First-principles data

At the DFT-r2SCAN level, Zn<sub>2</sub>Ag<sub>9</sub>Mg in P4/mmm shows a K<sub>0</sub> of 98 GPa.
According to DFT-r2SCAN, Co<sub>2</sub>Ca<sub>4</sub>BaN<sub>4</sub> in P4/ncc has an electron effective mass in the ab plane of 2.1 m0 and an electron effective mass along the c axis of 1.9 m0.
According to DFT-r2SCAN, Ta<sub>3</sub>TiLaO<sub>11</sub> in C2 has an average QTAIM atomic volume of La of 18.7 Å^3, an average QTAIM atomic volume of Ti of 7.1 Å^3, an average QTAIM atomic volume of Ta of 8.9 Å^3 and an average QTAIM atomic volume of O of 13.4 Å^3.
According to DFT-r2SCAN, CsCl-type RhYb has a μ_0M_s of 0.18 T and a spin polarization at the Fermi level of -82 %.
At the DFT-r2SCAN level, Pd<sub>6</sub>Sr<sub>2</sub>SiP in R-3m shows a bare plasma frequency ω<sub>pl</sub> of 3.22 eV, a Fermi velocity v<sub>F</sub> (rms) of 4.38 ×10⁵ m/s, a bulk resistivity × electron mean free path of 23.2 ×10⁻¹⁶ Ω m², an ω<sub>p</sub>,min of 2.53 eV, a max. plasma freq. of 3.52 eV and a resistivity scaling figure of merit ρλ for the best axis of 20.0 ×10⁻¹⁶ Ω m².
According to DFT-r2SCAN, Co<sub>3</sub>Ti<sub>4</sub>Y<sub>2</sub>N<sub>3</sub> in C2/c has a number of electrons in occupied 4d states per Y atom of 2.1, an Y 4d-band center vs. E<sub>F</sub> (occupied states) of -2.65 eV, a number of electrons in occupied 3d states per Ti atom of 2.7, a Ti 3d-band center vs. E<sub>F</sub> (occupied states) of -2.55 eV, a number of electrons in occupied 3d states per Co atom of 7.8 and a Co 3d-band center vs. E<sub>F</sub> (occupied states) of -2.26 eV.
At the r2SCAN+rVV10 shifted to the HSE06 gap level, ZrZn<sub>6</sub>Ba<sub>6</sub>S<sub>14</sub> in I4/mcm shows a real part of the refractive index at 589 nm with the electric field perpendicular to c of 2.44 and a refractive index n<sub>c</sub> at 589 nm of 2.52.
At the DFT-r2SCAN level, Ti4CuAlN2 in P-6m2 shows a λ<sub>dip</sub> (reflectance) of 630 nm and a reflectance R(λ<sub>dip</sub>) of 46 %.
According to DFT-r2SCAN, Mn<sub>2</sub>Pr<sub>4</sub>As<sub>5</sub> in P-3m1 has a bare plasma frequency ω<sub>pl</sub> of 2.09 eV, a Fermi velocity v<sub>F</sub> (rms) of 3.99 ×10⁵ m/s, a bulk resistivity × electron mean free path of 46.0 ×10⁻¹⁶ Ω m², an ω<sub>p</sub>,min of 1.25 eV, a max. plasma freq. of 2.40 eV and a resistivity scaling figure of merit ρλ for the best axis of 35.6 ×10⁻¹⁶ Ω m².
According to r2SCAN+rVV10, CrP<sub>2</sub>S<sub>7</sub> in C2 has a μ_0M_s of 0.096 T and a spin polarization at the Fermi level of 100 %.
According to DFT-r2SCAN, GaInCaBa in F-43m has an elastic modulus c<sub>11</sub> of 49.0 GPa, an elastic modulus c<sub>12</sub> of 23.1 GPa and an elastic modulus c<sub>44</sub> of 19.6 GPa.
According to r2SCAN+U, KCrF4 in Cmcm has an electron DOS effective mass of 3.4 m0, an effective conduction band density of states (300 K) of 1.6e+20 cm^-3, a gap to the next-higher conduction band in the same spin channel of 0.23 eV, a valence-band density-of-states effective mass of 39 m0, an effective density of states at the valence band edge at 300 K of 6.1e+21 cm^-3 and an energy separation to the next valence band of the same spin of 0.00 eV.
According to DFT-r2SCAN, RaSi6ON8 in Imm2 has a cell volume per atom of 12 Å^3/atom.
According to DFT-r2SCAN, Ga<sub>4</sub>Cu<sub>3</sub>Sc<sub>2</sub> in Cmce has a cell volume per atom of 16 Å^3/atom.
According to r2SCAN+U, NpScSr<sub>2</sub>O<sub>6</sub> in P2<sub>1</sub>/c has a calculated band gap of 1.7 eV.
According to DFT-r2SCAN, Cu<sub>4</sub>Pd<sub>2</sub>Sr<sub>3</sub> in C2/m has a partial DOS of Sr 4d states at E<sub>F</sub> per eV and Sr atom of 0.39, a partial DOS of Pd 4d states at E<sub>F</sub> per eV and Pd atom of 0.18 and a partial DOS of Cu 3d states at E<sub>F</sub> per eV and Cu atom of 0.094.
At the DFT-r2SCAN level, BiLaK<sub>2</sub>O<sub>4</sub> in P2/m shows a nearest-neighbour Bi–O distance of 2.42 Å, a nearest-neighbour La–O distance of 2.44 Å and a nearest-neighbour K–O distance of 2.80 Å.
At the DFT-r2SCAN level, Th3Co3Sb4 in I-43d shows an average QTAIM atomic volume of Th of 22.5 Å^3, an average QTAIM atomic volume of Co of 15.5 Å^3 and an average QTAIM atomic volume of Sb of 27.4 Å^3.
According to DFT-r2SCAN, IrCa<sub>2</sub>Ge<sub>2</sub> in P4/mbm has a colour parameter L* of 71, an a* coordinate in CIELAB color space of 1, a color parameter b* of 3 and a chroma (C*<sub>ab</sub>) of 3.
At the r2SCAN+U level, BaFePO<sub>4</sub>F<sub>2</sub> in P2<sub>1</sub>/c shows an electron DOS effective mass of 28 m0, an effective conduction band density of states (300 K) of 3.6e+21 cm^-3, a gap to the next-higher conduction band in the same spin channel of 0.00 eV, a hole effective mass m<sub>h</sub>* of 6.3 m0, a valence-band density-of-states effective mass of 4.7 m0 and an effective density of states at the valence band edge at 300 K of 2.6e+20 cm^-3.
According to DFT-r2SCAN, Ga<sub>5</sub>Ir<sub>4</sub>Co in P4/mmm has a DOS at E<sub>F</sub> of 0.19 per eV per atom.
At the r2SCAN+rVV10 level, Cs<sub>2</sub>GeSe<sub>3</sub> in C2/m shows a splitting of the top two valence bands of 0.01 eV.
At the r2SCAN+rVV10 level, CeS2I2 in C2/m shows an average QTAIM atomic volume of Ce of 19.0 Å^3, an average QTAIM atomic volume of S of 28.5 Å^3 and an average QTAIM atomic volume of I of 47.0 Å^3.
According to DFT-r2SCAN, In<sub>6</sub>Mg<sub>7</sub> in R-3m has a spectral width of the hyperbolic regime of 0.00 eV and an average interband ε₂ between 800 and 2500 nm of 76.
According to DFT-r2SCAN, Ag<sub>2</sub>Y<sub>6</sub>S in P2<sub>1</sub>/c has a cell volume per atom of 28 Å^3/atom.
According to r2SCAN+rVV10, CaTl<sub>3</sub>Na<sub>3</sub>Br<sub>8</sub> in R-3m has a calculated minimum direct band gap with spin-orbit coupling of 3.45 eV.
According to DFT-r2SCAN, Mg<sub>5</sub>LaCa<sub>2</sub> in I4/mmm has a La quadrupolar coupling magnitude of 4.55 MHz and a highest-frequency La NQR line of 0.974 MHz.
At the DFT-r2SCAN level, Pd<sub>2</sub>LaSbAs in P4/nmm shows a partial DOS of La 5d states at E<sub>F</sub> per eV and La atom of 0.32, a partial DOS of La 4f states at E<sub>F</sub> per eV and La atom of 0.095, a partial DOS of Pd 4d states at E<sub>F</sub> per eV and Pd atom of 0.22, a partial DOS of Sb 5s states at E<sub>F</sub> per eV and Sb atom of 0.024, a partial DOS of Sb 5p states at E<sub>F</sub> per eV and Sb atom of 0.38 and a partial DOS of As 4s states at E<sub>F</sub> per eV and As atom of 0.026.
According to r2SCAN+rVV10, SnAuTe in Pca2<sub>1</sub> has a cell volume per atom of 26 Å^3/atom.
At the r2SCAN+U+rVV10 level, C<sub>12</sub>H<sub>44</sub>Cl<sub>2</sub>MnN<sub>8</sub>O<sub>10</sub> in P-1 shows a Mn local moment of 4.28 Bohr magnetons.
According to r2SCAN+rVV10, C<sub>13</sub>H<sub>13</sub>BrO<sub>4</sub>S in P-1 has a number of electrons in occupied 3p states per S atom of 2.8, a S 3p-band center vs. VBM (occupied states) of -4.98 eV, a number of electrons in occupied 4p states per Br atom of 5.1 and a Br 4p-band center vs. VBM (occupied states) of -2.49 eV.
According to r2SCAN+rVV10, MnGeTe4 in P2/m has an elastic modulus c<sub>44</sub> of 20.7 GPa, an elastic modulus c<sub>55</sub> of 14.2 GPa, an elastic modulus c<sub>66</sub> of 9.5 GPa, an elastic modulus c<sub>15</sub> of -6.1 GPa, an elastic modulus c<sub>25</sub> of -2.7 GPa and an elastic modulus c<sub>35</sub> of -12.6 GPa.